First-principles data

* Mg2Ga3AlO8 (R3m, #160), -2.25% biaxial strain in the (0001) plane: DFT-r2SCAN (remark: without LO-TO splitting) highest-frequency Γ mode without LO–TO splitting 767 cm⁻¹
* HfZrNi4B4 (Cmmm), +3.6% shear strain between [001] and [010]: DFT-HSE06 (remark: without LO-TO splitting) highest-frequency Γ mode without LO–TO splitting 704 cm⁻¹